Computed values

α′-Ag3In in Pm-3m | MS-PBEl | DOS within ~0.2 eV of E_F: 0.295 states/eV per atom | average band velocity magnitude at E_F: 12.39 10⁵ m/s
MgCuO2 in Cmme, +3% uniaxial strain along [010] | PBEsol+U | DOS within ~0.2 eV of E_F: 0.256 states/eV per atom
RbCs2As in Fm-3m | TASK | hole effective mass (harmonic mean over directions): 1.136 m0
TiV2Ru in Immm | r2SCAN | a: 3.010 Å | unit-cell edge length b: 4.147 Å | length of lattice vector c: 8.911 Å | volumetric mass density: 7.487 g/cm3 | avg. NN distance r_NN: 2.564 Å
Rb4Au4Se2TeS in Imm2 | HSE06 | enthalpy of formation: -0.81 eV per atom
AsSBr in P-1, at 4 GPa | rVV10 | a: 3.675 Å | unit-cell edge length b: 6.363 Å | length of lattice vector c: 6.807 Å | volumetric mass density: 4.490 g/cm3 | avg. NN distance r_NN: 2.576 Å | d_min(As–first shell): 2.439 Å
ZrSn3S7Se in R3m | r2SCAN | volumetric mass density: 4.278 g/cm3 | avg. NN distance r_NN: 2.593 Å | a: 7.461 Å | length of lattice vector c: 18.14 Å | average distance from the Zr site to its 6 nearest neighbors: 2.595 Å
VWGe2Si2 in P4mm | revTPSS | DOS within ~0.2 eV of E_F: 0.329 states/eV per atom
Ba3SrPt4Ni4 in Pmm2 | vdW-DF2 | DOS within ~0.4 eV of E_F: 0.761 states/eV per atom | alloy formation enthalpy from the Imma parent compounds SrPtNi and BaPtNi: 6.467 meV/atom
CdHg3ZnS5 in R3m, at 1.5 GPa | r2SCAN | wavenumber of the lowest-lying optical phonon at the Brillouin zone centre (negative if imaginary): 15.27 cm^-1
Cd3Pd in I4/mmm | BEEF-vdW | volume: 20.0 Å³/atom
CoFI in P21/m | BEEF-vdW (remark: without LO-TO splitting) | highest Γ-point phonon frequency: 394 cm^-1